Computed values

At the r2SCAN meta-GGA level, the (111) surface plane of LiS4Se4Sn4 in F-43m, cubic shows a specific surface energy of 0.21 J/m². According to r²SCAN+rVV10, H3K4N7O21 in R3, rhombohedral (NSP calculation) has an enthalpy of formation of -0.82 eV/atom. According to HSE06 hybrid DFT, Bi2Hf5Ti17O48 in P1 has a cell volume per atom of 10.9 Å³ per atom. At the DFT (PBEsol) level, C3ScTa3 in I4_132, cubic shows a cell volume per atom of 12.5 Å³ per atom. At the r2SCAN meta-GGA level, CGe2RhTa3 in P3m1, trigonal shows a crystal density of 12.68 g/cm³, a signed distance to the hull of all other phases (positive above) of 246 meV atom⁻¹, a cohesion energy of 6.71 eV/atom and a DOS(EF) of 0.62 per eV per atom. At the HSE06 hybrid DFT level, Cu3LiO6Si2 in C2/m, monoclinic shows a magnetic moment of 0.00 μB/atom. According to r²SCAN+rVV10, Rb2HfTe3 in C2/m has a crystal density of 5.45 g/cm³ and a cohesion energy of 3.79 eV/atom. At the a learned potential, on slabs that it relaxed and DFT didn't level, Bi3KLaSb2Ti3 in C2/m, monoclinic shows a ⟨γ⟩_Wulff (MLIP-relaxed slabs, not DFT-relaxed) of 0.36 J/m², a fractional contribution of the dominant facet family to the Wulff surface area, using MLFF-relaxed rather than DFT-relaxed slabs of 72 %, an equilibrium crystal shape (ECS) flatness (slabs relaxed by ML potential, not DFT) of 4.71, an elongation of the Wulff construction from slabs optimized with a machine learning interatomic potential but not with DFT of 1.03 and a sphericity of the equilibrium crystal shape from slabs relaxed with a machine-learning potential rather than DFT of 0.62. According to r2SCAN meta-GGA, Ho2LuRu2Si3 in Cmcm (remark: 4f moments left out) has a magnetic moment of 0.00 μB/atom. According to r²SCAN+rVV10, GaVI2Br in Cmcm has a crystal density of 5.05 g/cm³, a signed distance to the hull of all other phases (positive above) of 84 meV atom⁻¹ and a cohesion energy of 3.16 eV/atom. According to r2SCAN meta-GGA, ordered Ga0.5Al1.5O3 in P-1, triclinic has a magnetic moment of 0.00 μB/atom. According to DFT (PBEsol), the (101) surface plane of AlRuTi2 in Pmma, orthorhombic has an electron work function of 3.98 eV. According to r²SCAN+rVV10, AcCdAsSe in I-4m2 has a crystal density of 7.19 g/cm³ and a cohesion energy of 4.07 eV/atom. At the r²SCAN+rVV10, against HSE06's band edges level, a hydrogen interstitial defect (H(i)) in Ge2P2Se6 in R-3, rhombohedral shows a donor ionization energy of 1.24 eV, an acceptor ionization energy of 0.32 eV, a deepest defect level measured from the nearest band edge of 0.32 eV and a formation energy of interstitial H⁺ with the Fermi level at the valence band maximum (H2 gas reference) of 1.01 eV. At the derived from HSE06, and from the study of doping limits (r²SCAN, against HSE06's band edges) level, O9Re2Sm3 in P-1, triclinic shows a Fermi energy range ΔEF between the two doping limits of 1.49 eV. At the r2SCAN meta-GGA level, rossite (CaV2O6·4H2O) shows a crystal density of 2.47 g/cm³, a signed distance to the hull of all other phases (positive above) of 4 meV atom⁻¹ and a cohesion energy of 4.59 eV/atom. Experiment gives it a density of 2.45 g/cm³ (rossite, measured specific gravity). According to r²SCAN+U, FeInO8V2 in C2/m, monoclinic has an enthalpy of formation of -2.14 eV/atom. According to DFT (PBEsol), Nb2W3Re3N12 in P-62m has an enthalpy of formation of -0.58 eV/atom. According to r²SCAN+rVV10, 1T'-MoTe2 has a calculated bandgap energy of 0.00 eV. Experimentally, MoTe2 (1T', P21/m) has an optical gap of 0.06 eV (monolayer, mechanically exfoliated, approximate, FTIR absorption). At the r2SCAN meta-GGA level, Ba4CsNb13O22 in I4mm, tetragonal shows an enthalpy of formation of -2.69 eV/atom. According to r2SCAN meta-GGA, BiSbY2 in R-3m, rhombohedral has a modulus of elasticity in shear of 38 GPa and a Young's modulus E of 94 GPa. At the r2SCAN meta-GGA level, Ni3Pt2 in R-3m, rhombohedral shows a cell volume per atom of 12.9 Å³ per atom. At the r2SCAN meta-GGA level, the (110) surface of Ni2Rh3Pt3 in Im-3m shows a specific surface energy of 2.27 J/m². At the r2SCAN meta-GGA level, Ag7Se8Sr4 in P3m1, trigonal shows a magnetic moment of 0.00 μB/atom. At the r2SCAN meta-GGA level, MgO3Si post-perovskite in Cmcm, orthorhombic shows a crystal density of 4.10 g/cm³, a signed distance to the hull of all other phases (positive above) of 246 meV atom⁻¹ and a cohesion energy of 5.80 eV/atom. Experiment gives MgO3Si (phase not stated) a density of 3.192 g/cm³ (298 K, monoclinic crystals). According to r2SCAN meta-GGA, Bi2Mo3O12 in Pbcn, orthorhombic has a self-trapping energy EST for electrons of 0.76 eV, an electron polaron level below the CBM of 2.02 eV and a self-trapping energy EST of an electron polaron on a metal or metalloid atom of 0.76 eV. According to HSE06 hybrid DFT, GaO6Sc3 in R-3, rhombohedral has a calculated bandgap energy of 6.26 eV. At the r2SCAN meta-GGA level, chopinite Mg3O8P2 shows a crystal density of 3.06 g/cm³, a signed distance to the hull of all other phases (positive above) of -51 meV atom⁻¹ and a cohesion energy of 5.52 eV/atom. In experiments on it, the density is 2.76 g/cm³ (farringtonite, calculated from X-ray cell). According to r2SCAN meta-GGA, CuLiO2Se2Sm2 in P-4m2, tetragonal has an enthalpy of formation of -2.41 eV/atom. At the r2SCAN meta-GGA level, LiN3Ti2 in P-3m1, trigonal shows a cell volume per atom of 9.6 Å³ per atom. At the r²SCAN+rVV10 level, MgO6Sn2Sr in P4_2/nmc, tetragonal shows a crystal density of 6.13 g/cm³, a signed distance to the hull of all other phases (positive above) of 48 meV atom⁻¹ and a cohesion energy of 5.18 eV/atom. At the r²SCAN+U level, Cs4Mo4NO31S8 in P1, triclinic (remark: the magnetic order is undecided) shows a magnetic moment of 0.23 μB/atom.